Computed values

formula & case & method & remark & result \\
\hline
H-covered Si(001)-2×1, strained by +1.5% in its plane & reaction SiH4(g) + H* → SiH3* + H2(g) (exchange with a surface group; the molecule's Si atom gives one of its own H atoms to the leaving group, and takes the surface's) at a surface Si atom, 2.44 nm² cell & transition-state theory on HSE06-D3(BJ)//r2SCAN+rVV10 & not checked against measurements & log10 of the rate of crossing the barrier in s⁻¹ (from the gas at 1 Torr, per free site, 400 °C) -10.9; log10 of the rate of crossing the barrier in s⁻¹ (from the gas at 1 Torr, per free site, 600 °C) -7.1; log10 of the rate of crossing the barrier in s⁻¹ (from the gas at 1 Torr, per free site, 800 °C) -4.6; log10 of the rate of crossing the barrier in s⁻¹ (from the gas at 1 Torr, per free site, 1000 °C) -2.9; log10 of the rate constant of crossing the barrier in s⁻¹ (from the adsorbed state, 400 °C) -4.1; log10 of the rate constant of crossing the barrier in s⁻¹ (from the adsorbed state, 600 °C) 0.0 \\
α-quartz SiO$_2$(0001) with a silanol number of 9.7 OH/nm² (all geminal) & etch step (*O)SiCl3 + HF(g) → *OH + SiCl3F(g) (HF breaking the last Si-O back bond; once the site has reacted with 1 HCl), A$_{cell}$ = 1.44 nm² & transition-state theory on rev-vdW-DF2//r2SCAN+rVV10 & r2SCAN+rVV10 missed its lab check on barriers; a higher saddle may lie on the way & log10 of the rate of crossing the barrier in s⁻¹ (from the gas at 1 Torr, per free site, 25 °C) -11.2; log10 of the rate of crossing the barrier in s⁻¹ (from the gas at 1 Torr, per free site, 250 °C) -5.5; log10 of the rate of crossing the barrier in s⁻¹ (from the gas at 1 Torr, per free site, 600 °C) -2.4; log10 of the rate constant of crossing the barrier in s⁻¹ (from the adsorbed state, 25 °C) -8.0; log10 of the rate constant of crossing the barrier in s⁻¹ (from the adsorbed state, 250 °C) 0.4; log10 of the rate constant of crossing the barrier in s⁻¹ (from the adsorbed state, 600 °C) 4.8 \\
H:Si(001)-2×1 & reaction GeCl2(g) + H* → GeHCl2* (insertion in a surface bond) at a surface Ge atom next to Ge, A$_{cell}$ = 2.36 nm² & transition-state theory on r2SCAN+rVV10 & not checked against measurements & log10 of the rate of crossing the barrier in s⁻¹ (from the gas at 1 Torr, per free site, 400 °C) -2.8; log10 of the rate of crossing the barrier in s⁻¹ (from the gas at 1 Torr, per free site, 600 °C) -1.8; log10 of the rate of crossing the barrier in s⁻¹ (from the gas at 1 Torr, per free site, 800 °C) -1.1; log10 of the rate of crossing the barrier in s⁻¹ (from the gas at 1 Torr, per free site, 1000 °C) -0.6; log10 of the rate constant of crossing the barrier in s⁻¹ (from the adsorbed state, 400 °C) 4.1; log10 of the rate constant of crossing the barrier in s⁻¹ (from the adsorbed state, 600 °C) 6.1 \\